Ir self-diffusion along the Σ11 (113)[1-10] symmetric tilt grain boundary in fcc Ir / RPBE (remark: the same calculation in r2SCAN missed its lab check) / Ir vacancy migration energy along [1-10]: 1.04 eV / Ir vacancy migration energy along [33-2]: 2.18 eV / iridium self-interstitial migration barrier, [1-10] direction: 0.79 eV / iridium self-interstitial migration barrier, [33-2] direction: 1.16 eV